At the r2SCAN level, Ba3SrMg (space group C2/m) shows a minimum Ba–Mg interatomic distance of 3.71 Å and a minimum Ba–Sr interatomic distance of 4.32 Å.

At the r2SCAN level, NbCoAl5 (space group P4/mmm) shows a minimum Co–Al interatomic distance of 2.40 Å, a closest Al–Al contact distance of 2.59 Å and a minimum Nb–Al interatomic distance of 2.82 Å.

At the r2SCAN level, Hf3Pt12Sn (space group P4/mmm) shows a minimum Hf–Pt interatomic distance of 2.80 Å, a closest Pt–Pt contact distance of 2.81 Å and a minimum Pt–Sn interatomic distance of 2.83 Å.

At the r2SCAN level, Ca4RuIn (space group C2/c) shows a closest Ru–Ru contact distance of 2.77 Å, a minimum Ca–Ru interatomic distance of 2.96 Å and a minimum Ca–In interatomic distance of 3.27 Å.

According to r²SCAN+rVV10, C3H4KN3O4 (space group C2/m) has a minimum O–H interatomic distance of 0.97 Å, a minimum N–H interatomic distance of 1.03 Å, a minimum C–O interatomic distance of 1.22 Å, a minimum C–N interatomic distance of 1.34 Å and a minimum K–O interatomic distance of 2.66 Å.

At the r²SCAN+rVV10 level, Rb2Tl2Cl5 (space group Ima2) shows a minimum Tl–Cl interatomic distance of 2.70 Å and a minimum Rb–Cl interatomic distance of 3.27 Å.

According to r2SCAN, LiAg4F5 (space group I4) has a minimum Li–F interatomic distance of 1.98 Å and a minimum Ag–F interatomic distance of 2.36 Å.

At the r2SCAN level, Sc5Pt (space group C2/m) shows a minimum Sc–Pt interatomic distance of 2.74 Å and a closest Sc–Sc contact distance of 3.06 Å.

According to r2SCAN, Cr5Rh6Pt (space group Immm) has a minimum Cr–Rh interatomic distance of 2.63 Å and a minimum Rh–Pt interatomic distance of 2.69 Å.

According to r2SCAN, Sr2Ni3Sb4 (space group P-4m2) has a minimum Ni–Sb interatomic distance of 2.47 Å and a minimum Sr–Ni interatomic distance of 3.41 Å.

At the r2SCAN level, SrNb3O7N (space group Cm) shows a minimum Nb–O interatomic distance of 1.78 Å, a minimum Nb–N interatomic distance of 1.94 Å and a minimum Sr–O interatomic distance of 2.56 Å.

At the r²SCAN+U level, Na3TiV2O6 (space group C2/m) shows a minimum Ti–O interatomic distance of 1.98 Å, a minimum V–O interatomic distance of 2.06 Å and a minimum Na–O interatomic distance of 2.33 Å.

At the r²SCAN+U level, Cu2Co(AsO4)2 (space group P-1) shows a minimum As–O interatomic distance of 1.66 Å, a minimum Cu–O interatomic distance of 1.93 Å and a minimum Co–O interatomic distance of 1.97 Å.

At the r2SCAN level, CeHo5N6 (space group C2/m) shows a minimum Ce–N interatomic distance of 2.43 Å and a minimum Ho–N interatomic distance of 2.43 Å.

According to r²SCAN+U+rVV10, (H3O)Fe(H5O2)F5·2H2O (space group Pc) has a minimum O–H interatomic distance of 0.98 Å, a minimum H–F interatomic distance of 1.52 Å and a minimum Fe–F interatomic distance of 1.91 Å.

At the r2SCAN level, ThNiSnH2 (space group P63/mmc) shows a minimum Ni–H interatomic distance of 1.60 Å, a minimum Ni–Sn interatomic distance of 2.53 Å and a minimum Th–H interatomic distance of 2.58 Å.

According to r2SCAN, TiBe (space group Pm-3m) has a minimum Ti–Be interatomic distance of 2.54 Å.

According to r2SCAN, BaCu3Zn9 (space group C2/m) has a closest Cu–Cu contact distance of 2.46 Å, a minimum Cu–Zn interatomic distance of 2.46 Å, a closest Zn–Zn contact distance of 2.58 Å and a minimum Ba–Zn interatomic distance of 3.26 Å.

According to r2SCAN, Ba2Pd4InSn (space group P-3m1) has a minimum Pd–In interatomic distance of 2.72 Å, a minimum Pd–Sn interatomic distance of 2.73 Å and a minimum Ba–Pd interatomic distance of 3.21 Å.

At the r²SCAN+rVV10 level, C10H18O4 (space group P2_1/c) shows a minimum H–O interatomic distance of 1.02 Å, a minimum C–H interatomic distance of 1.09 Å and a minimum C–O interatomic distance of 1.23 Å.

At the r2SCAN level, Hf2Ni2Pt (space group P4/mbm) shows a closest Ni–Ni contact distance of 2.41 Å, a minimum Hf–Ni interatomic distance of 2.53 Å and a minimum Ni–Pt interatomic distance of 2.72 Å.

At the r2SCAN level, Sc2AgAl (space group Fm-3m) shows a minimum Sc–Ag interatomic distance of 2.96 Å and a minimum Sc–Al interatomic distance of 2.96 Å.

According to r2SCAN, AmB4O7 (space group Pmn2_1) has a minimum B–O interatomic distance of 1.42 Å and a minimum Am–O interatomic distance of 2.56 Å.

At the r2SCAN level, Eu3U2O10 (space group C2/m) shows a minimum U–O interatomic distance of 2.11 Å and a minimum Eu–O interatomic distance of 2.37 Å.